At the ωB97M-V/C-PCM//B3LYP-D4 level, the aqueous cleavage of the Al-N bond of Al(NH2)2(NH3)-NHAl(NH2)2(NH3) (a cluster model of AlN) by H3PO4 (3 further explicit waters, etchant at 1 mol/L, a path on which the metal first binds the new group) (remark: this method missed its lab check; the metal has fewer neighbors than in many solids, so may react far more easily than its film; the metal may hold too few waters; ωB97M-V's barriers on metals are below measured ones; forms with a further bridge, which can be much lower, were left out) shows a Δ‡G at 25 °C (greatest increase from the reactants or any preceding local minimum) of 47.4 kJ mol⁻¹ and a log₁₀(k_TST/s⁻¹) per bond (25 °C, [etchant] = 1 M) of 4.5.
At the r2SCAN-D4/SMD//B3LYP-D4 level, Si-Ge bond oxidation in an aqueous medium with HO₂⁻ as the oxidant (SiGe represented by a Si(OH)F₂-GeH₃ cluster) (reactants plus 3 explicit H2O, etchant conc. 1 M, multistep oxidative route) (remark: this method missed its lab check; another of the molecules may react from a side branch more easily; rough, as its top isn't a saddle; ωB97M-V's barriers for Ge and SiGe are far above those from measured etch rates) shows a Δ‡G at 25 °C (greatest increase from the reactants or any preceding local minimum) of 42.6 kJ mol⁻¹ and a log₁₀(k_TST/s⁻¹) per bond (25 °C, [etchant] = 1 M) of 5.3.
At the LC-ωPBE-D3(BJ)/SMD//B3LYP-D4 level, the aqueous cleavage of the Si-Si bond of SiH(OSiH3)(SiH3)-SiH3 (a cluster model of silicon's native oxide) by F⁻ with NH4⁺ (direct reaction with 1 molar preassociated etchant, no adduct formed, 3 added explicit waters, not the lowest path identified) (remark: this method missed its lab check) shows a Δ‡G at 25 °C (greatest increase from the reactants or any preceding local minimum) of 92.5 kJ mol⁻¹.
According to ωB97M-V/SMD//B3LYP-D4, the aqueous cleavage of the Si-N bond of Si(OSiH3)3-NHSiH3 (a cluster model of silicon oxynitride) by HO2⁻ (keeping its O-O bond) (3 further explicit waters, etchant at 1 mol/L, associative path) (remark: this method missed its lab check; ωB97M-V's Si-N barriers are far below those from measured etch rates) has a Δ‡G at 25 °C (greatest increase from the reactants or any preceding local minimum) of 29.6 kJ mol⁻¹, a log₁₀(k_TST/s⁻¹) per bond (25 °C, [etchant] = 1 M) of 7.6 and a log_10 of the second-order transition-state theory rate constant per bond in M⁻¹ s⁻¹ (25 °C, dilute limit) of 7.6.
At the ωB97M-V/C-PCM//B3LYP-D4 level, aqueous-phase scission of the titanium–oxygen bond in Ti(OH)₃-OTi(OH)₃ (a molecular model for TiO₂) by the OH⁻ ion (1 extra explicit H2O, 1 M etchant, hydrolysis) (remark: this method missed its lab check; the metal has fewer neighbors than in many solids, so may react far more easily than its film; the metal may hold too few waters; with so few waters the barrier may be far off; ωB97M-V's barriers on metals are below measured ones; forms with a further bridge, which can be much lower, were left out) shows a Δ‡G at 25 °C (greatest increase from the reactants or any preceding local minimum) of 25.2 kJ mol⁻¹ and a log₁₀(k_TST/s⁻¹) per bond (25 °C, [etchant] = 1 M) of 8.4.
At the ωB97M-V/SMD//B3LYP-D4 level, the cleavage of the silicon–chlorine bond by aqueous F⁻ on a halogen-etched silicon surface modeled as a Si(SiH₃)₃–Cl cluster (with 2 extra explicit water molecules and 1 M etchant, via an associative route) (remark: this method missed its lab check; rough, as its top isn't a saddle) shows a Δ‡G at 25 °C (greatest increase from the reactants or any preceding local minimum) of 25.1 kJ mol⁻¹ and a log₁₀(k_TST/s⁻¹) per bond (25 °C, [etchant] = 1 M) of 8.4.
At the PBE0-D3(BJ)/SMD//B3LYP-D4 level, the aqueous cleavage of the Si-N bond of Si(OH)3-NHSiH3 (a cluster model of silicon nitride) by OH⁻ (no further explicit waters, etchant at 1 mol/L, associative path) (remark: this method missed its lab check; with so few waters the barrier may be far off; ωB97M-V's Si-N barriers are far below those from measured etch rates) shows a Δ‡G at 25 °C (greatest increase from the reactants or any preceding local minimum) of 71.5 kJ mol⁻¹ and a log₁₀(k_TST/s⁻¹) per bond (25 °C, [etchant] = 1 M) of 0.3.
According to PBE0-D3(BJ)/SMD//B3LYP-D4, the aqueous cleavage of the Ge-Si bond of Ge(SiH3)(OH)2-SiH3 (a cluster model of SiGe) by HF (6 further explicit waters, etchant at 1 mol/L, associative path) (remark: this method missed its lab check; ωB97M-V's barriers for Ge and SiGe are far above those from measured etch rates) has a Δ‡G at 25 °C (greatest increase from the reactants or any preceding local minimum) of 140.0 kJ mol⁻¹ and a log₁₀(k_TST/s⁻¹) per bond (25 °C, [etchant] = 1 M) of -11.7.
At the DLPNO-CCSD(T)/CBS//B3LYP-D4 plus ωB97M-V/SMD solvation level, hydrolysis by water of the Si-Si bond of SiH₃-SiH₃ in aqueous solution (cluster model of silicon) (direct pathway with no adduct intermediate, in pure water, 2 extra water molecules treated explicitly) (remark: this method missed its lab check) shows a Δ‡G at 25 °C (greatest increase from the reactants or any preceding local minimum) of 160.6 kJ mol⁻¹ and a log10 k (Eyring, per bond, k in s⁻¹, 25 °C, pure water) of -15.3.
According to PBE0-D3(BJ)/SMD//B3LYP-D4, the aqueous cleavage of the Si-N bond of Si(OPO(OH)2)(OH)2-NHSiH3 (a cluster model of nitride in phosphoric acid) by HF with H3PO4 (extra explicit H2O: 3, etchant: 1 mol/L, preassociated, mechanism: associative, path: alternative to lowest found) (remark: this method missed its lab check; ωB97M-V's Si-N barriers are far below those from measured etch rates) has a Δ‡G at 25 °C (greatest increase from the reactants or any preceding local minimum) of 29.1 kJ mol⁻¹.
At the DLPNO-CCSD(T)/CBS//B3LYP-D4 plus ωB97M-V/SMD solvation level, the breaking of the Ge-Si bond in a cluster model of SiGe, GeH₂(SiH₃)-SiH₃, on reaction with F⁻ in the aqueous phase (with 2 extra explicit water molecules and 1 M etchant, via a direct route with no adduct, other than the lowest route identified) (remark: this method missed its lab check; ωB97M-V's barriers for Ge and SiGe are far above those from measured etch rates) shows a Δ‡G at 25 °C (greatest increase from the reactants or any preceding local minimum) of 173.4 kJ mol⁻¹.
At the ωB97M-V/C-PCM//B3LYP-D4 level, the aqueous cleavage of the Si-C bond of SiF3-CH2OH (a cluster model of a low-k film, as made or after a plasma) by HF (3 further explicit waters, etchant at 1 mol/L, an alternative to the lowest path found, associative path) (remark: this method missed its lab check) shows a Δ‡G at 25 °C (greatest increase from the reactants or any preceding local minimum) of 136.0 kJ mol⁻¹.
At the ωB97M-V/C-PCM//B3LYP-D4 level, the aqueous Si(SiH₃)₃–Br + H2O reaction (Si–Br cleavage, cluster model of Si following a halogen etch) (+4 explicit H2O, pure H2O, direct, no adduct, not the lowest path found) (remark: this method missed its lab check; rough, as a constrained structure stands in for a saddle) shows a Δ‡G at 25 °C (greatest increase from the reactants or any preceding local minimum) of 39.8 kJ mol⁻¹.
According to ωB97M-V/C-PCM//B3LYP-D4, the aqueous oxidation of the Si-H bond of SiH-H on an edge of a ten-atom cage cut from silicon and capped with H, as on a (100) face (a cluster model of silicon) by peracetic acid with HF (3 further explicit waters, etchant at 1 mol/L, its parts already together, one-step oxidation) (remark: this method missed its lab check) has a Δ‡G at 25 °C (greatest increase from the reactants or any preceding local minimum) of 143.4 kJ mol⁻¹ and a base-10 logarithm of the per-bond Eyring rate in s⁻¹ at 25 °C and a pre-associated etchant concentration of 1 mol L⁻¹ of -12.3.
At the LC-ωPBE-D3(BJ)/SMD//B3LYP-D4 level, HF-assisted aqueous H₂O₂ oxidation of Si-H in the Si(SiH₃)₂(OH)-H model cluster of silicon (+3 explicit H2O, [etchant] = 1 mol/L, preassociated, alternative to the lowest path, stepwise oxidation) (remark: this method missed its lab check) shows a Δ‡G at 25 °C (greatest increase from the reactants or any preceding local minimum) of 134.9 kJ mol⁻¹.
According to ωB97M-V/C-PCM//B3LYP-D4, aqueous-phase scission of the silicon–germanium bond in SiH₂(GeH₃)-GeH₃ (a molecular model for SiGe) by the HF₂⁻ ion (1 extra explicit H2O, 1 M etchant, associative mechanism) (remark: this method missed its lab check; a lower path may exist; with so few waters the barrier may be far off; ωB97M-V's barriers for Ge and SiGe are far above those from measured etch rates) has a Δ‡G at 25 °C (greatest increase from the reactants or any preceding local minimum) of 95.6 kJ mol⁻¹ and a log₁₀(k_TST/s⁻¹) per bond (25 °C, [etchant] = 1 M) of -4.0.